Simulation summary

We ran r2SCAN+rVV10 on tetragonal LaCuOS (101) with an orthorhombic CaCl<sub>2</sub> (010) overlayer, lattice match 2 and found that its ideal work of separation is 0.906 J/m2, its d<sub>min</sub> (film–substrate) is 2.26 Å and its interfacial dipole is 0.615 eV.
We ran r2SCAN+rVV10 on cubic NdMg<sub>2</sub> (100) with a cubic VN (100) overlayer and found that its ideal work of separation is 1.54 J/m2, its d<sub>min</sub> (film–substrate) is 2.23 Å and its interfacial contact potential is 0.660 eV.
When P-1 Mg2V2O7(001) on F-43m CdSe(110) is calculated with r2SCAN+rVV10, the ideal work of separation is 0.322 J/m2, the d<sub>min</sub> (film–substrate) is 2.36 Å and the interfacial dipole is -0.465 eV.
When cubic CdSe (111)A with a hexagonal Li<sub>3</sub>P (10-10) overlayer is calculated with r2SCAN+rVV10, the ideal work of separation is 1.01 J/m2, the d<sub>min</sub> (film–substrate) is 2.45 Å and the interfacial dipole is -1.45 eV.
We ran r2SCAN+rVV10 on orthorhombic CrB (010) with a cubic NdS (100) overlayer and found that its ideal work of separation is 2.06 J/m2, its d<sub>min</sub> (film–substrate) is 2.77 Å and its interfacial contact potential is -2.58 eV.
When Pm-3m ScPt3(110) on Im-3m W(111), fit 4 is calculated with r2SCAN+rVV10, the ideal work of separation is 5.61 J/m2, the d<sub>min</sub> (film–substrate) is 2.56 Å and the interfacial contact potential is 0.635 eV.
When F-43m BP(110) on P63mc BeO(11-20) is calculated with r2SCAN+rVV10, the ideal work of separation is 0.286 J/m2, the d<sub>min</sub> (film–substrate) is 2.99 Å and the interfacial dipole is -0.00925 eV.
When P-43m Cu3TaS4(110) on F-43m CdTe(110) is calculated with r2SCAN+rVV10, the ideal work of separation is 0.501 J/m2, the d<sub>min</sub> (film–substrate) is 2.48 Å and the interfacial dipole is 0.421 eV.
When cubic SrHg (110) with a cubic V<sub>3</sub>Sb (110) overlayer is calculated with r2SCAN+rVV10, the ideal work of separation is 2.13 J/m2, the d<sub>min</sub> (film–substrate) is 2.64 Å and the interfacial contact potential is 0.923 eV.
When tetragonal BaMoO<sub>4</sub> (112) with a cubic LaMg<sub>3</sub> (110) overlayer is calculated with r2SCAN+rVV10 (remark: this method failed a lab check: work of separation), the ideal work of separation is 1.07 J/m2.
We ran r2SCAN+rVV10 on tetragonal InGaP<sub>2</sub> (100) [zincblende (110)] with a rhombohedral CuCrO<sub>2</sub> (1-102) overlayer, lattice match 2 and found that its ideal work of separation is 0.713 J/m2, its d<sub>min</sub> (film–substrate) is 2.28 Å and its interfacial dipole is -0.168 eV.
We ran r2SCAN+rVV10 on tetragonal SrGa<sub>4</sub> (112) with a cubic Na (110) overlayer and found that its ideal work of separation is 0.870 J/m2, its d<sub>min</sub> (film–substrate) is 2.93 Å and its interfacial contact potential is -0.926 eV.